First-principles data

Task: estimate the LAK on r2SCAN geometries result for an H atom (neighbours Zn at 1.78 Å (which has 3 O), In at 1.91 Å (4 O); nearest O at 2.67 and 2.74 Å) at an O vacancy holding one H (charge +1; as H on metal; the missing O was bonded to 1 In and 3 Zn; nearest metals In at 2.0 Å, Zn at 2.1 Å, Zn at 2.2 Å, Zn at 2.7 Å and Zn at 3.2 Å) in amorphous oxide with a metal composition of In:Ga:Zn = 3:1:1 (remark: such values missed their lab check, which had only other elements; a learned potential made the glass).
Answer: NQCC C_Q for ²H 0.062 MHz and asymmetry ηQ of the quadrupole coupling tensor 0.12

Task: estimate the RPBE//r2SCAN+rVV10 result for the etch step (*O)3Si(CH3) + HF(g) → (*O)3SiF + CH4(g) (HF replacing CH3) on amorphous SiO2 with 4.1 Si-CH3 per nm² (four-coordinate silicon site, initial bond distances 1.62, 1.64 and 1.67 Å to oxygen and 1.85 Å to carbon, 1.45 nm² cell) (remark: not checked against measurements; one patch of a glass that a learned potential made; one site of one small amorphous model).
Answer: pre-reaction adsorption energy, negative for a bound state -0.19 eV

Q: What does r2SCAN+rVV10 give for an α-PbO₂-type TiO₂ supercell (12 formula units) containing 1 Ca on the Ti sublattice and 1 oxygen vacancy (space group P1, fully optimized lattice, most stable atomic arrangement found) (remark: not checked against measurements; the α-PbO2-type cell is partly reconstructed; the α-PbO2-type cell's phonons weren't tested)?
A: The min(a, b, c) is 4.605 angstrom, the intermediate unit-cell length is 4.954 angstrom, the largest unit cell length is 5.523 angstrom, the V/f.u. is 31.49 Å3 and the largest deviation of an atom from its ideal position is 0.83 angstrom.

Task: estimate the transition-state theory on optB88-vdW//r2SCAN+rVV10 result for the reaction [C4H7O]* + Hf(NEtMe)4 → NEtMe* + [C4H7O]Hf(NEtMe)3* (Hf(NEtMe)4 = tetrakis(ethylmethylamido)hafnium) at a full inhibitor layer of butanal (bound by butanal → C4H7O* + ½ H2; 3.8 per nm²), less one molecule per cell, on clean (0001) facet of Ru (lateral cell area 1.57 nm², under 10 Pa of gas) (remark: not checked against measurements; the product can fall back, so it assumes a further step that takes 1 s; with estimated vibrations).
Answer: lg(r_net / s⁻¹) per site, competing pathways excluded, T = 150 °C -3.8, lg(r_net / s⁻¹) per site, competing pathways excluded, T = 250 °C -4.6 and lg(r_net / s⁻¹) per site, competing pathways excluded, T = 350 °C -6.8

Q: What does HSE06 at r2SCAN's lattice give for a C_{O} center in ordered Hf₀.₅Zr₀.₅O₂ (Pc, no. 7) (polar orthorhombic phase, Hf and Zr in alternate (001) planes, charge -2, at a 4-fold site of O, C1 symmetry, local vibrational mode: the only one) (remark: its lab check passed, but had no case like this)?
A: The mode frequency (harmonic) is 849 cm-1.

Q: What does ωB97X-D3(BJ) give for the gas-phase reaction H2O + cyclo[OSiH2OSiH2OSiH2] → HOSiH2OSiH2OSiH2OH (second reactant: a molecular model of a siloxane ring of three Si; surface modeled: silica)?
A: The entropy change from separated reactants to the transition state on the singlet potential energy surface at 298 K and 1 bar is -136.3 J/(mol K) and the change in zero-point energy on going from the free reactants to the singlet transition state is 1.1 kJ mol⁻¹.

Task: estimate the RPBE on r2SCAN geometries result for Ti substituting for Sc at the (111) antiphase boundary in Al-Sc compound Al₃Sc (Pm-3m, no. 221) (fault vector 1/2[1-10]) (remark: not checked against measurements; the reference site may not be converged).
Answer: segregation energy at the site closest to the fault plane (negative = bound) -0.221 eV

Task: estimate the a collision-limit estimate on ωB97M-V//PBE0-D3(BJ) result for the gas-phase reaction SnH2(NMe3) → SnH2 + NMe3 (remark: not checked against measurements).
Answer: log10 k∞ (s⁻¹), upper bound, 200 °C 6.2, log10 k∞ (s⁻¹), upper bound, 300 °C 8.1 and log10 k∞ (s⁻¹), upper bound, 400 °C 9.4